First-principles data

- strontium pyrotantalate in Cmc21: DFT-r2SCAN −ΔE_rxn with Si(s) 0.78 eV per Si atom, weight gain in the first step of silicon uptake 10.7 %
- ilmenite-type ZnTiO3 in R-3: DFT-r2SCAN (remark: the crystal is unstable) −ΔE_rxn with Si(s) 2.65 eV per Si atom
- Zr6Rh16Si7 in Fm-3m, species: Si: DFT-r2SCAN −ΔE_rxn with Si(s) 1.38 eV per Si atom, weight gain in the first step of silicon uptake 2.1 %
- La2Ti3O9 in P4/mmm: DFT-r2SCAN (remark: the crystal is unstable) −ΔE_rxn with Si(s) 1.11 eV per Si atom